Computed values

- rhombohedral nickel iridium gallium germanide NiIrGaGe (R3, rhombohedral), (10-11)-oriented surface: RPBE C adsorption energy (RPBE) 2.47 eV
- trigonal palladium platinum antimonide PdPtSb2 (P-3m1, trigonal), (10-10)-oriented surface: RPBE C adsorption energy (RPBE) 4.00 eV, ΔE_ads(CH3) at the RPBE level 0.84 eV, difference in adsorption energy (C minus CH3) calculated with the RPBE functional 3.16 eV
- hexagonal Sc-Cu-Sn compound ScCuSn (P63mc, hexagonal), (10-12)-oriented surface: RPBE C adsorption energy (RPBE) 2.04 eV
- monoclinic NiRh2Sb3Te3 (P21/c, monoclinic), (100)-oriented surface: RPBE C adsorption energy (RPBE) 4.41 eV, ΔE_ads(CH3) at the RPBE level 0.73 eV, difference in adsorption energy (C minus CH3) calculated with the RPBE functional 3.68 eV
- tetragonal cobalt gallium germanide CoGaGe (P4/nmm, tetragonal), (111)-oriented surface: RPBE C adsorption energy (RPBE) 3.31 eV
- Dy2Ni3B6 (Cmmm), (221) surface: RPBE C adsorption energy (RPBE) 1.57 eV, O adsorption energy (RPBE) -1.20 eV, RPBE adsorption energy difference E_ads(C) − E_ads(O) 2.77 eV
- hexagonal scandium nickel ruthenium phosphide ScNi3Ru3P4 (P-6m2, hexagonal), (10-11)-oriented surface: RPBE C adsorption energy (RPBE) 2.18 eV, O adsorption energy (RPBE) -0.50 eV, RPBE adsorption energy difference E_ads(C) − E_ads(O) 2.68 eV
- monoclinic cobalt nickel silicide Co5Ni3Si4 (Pm, monoclinic), (013)-oriented surface: RPBE C adsorption energy (RPBE) 2.02 eV, O adsorption energy (RPBE) -0.30 eV, RPBE adsorption energy difference E_ads(C) − E_ads(O) 2.32 eV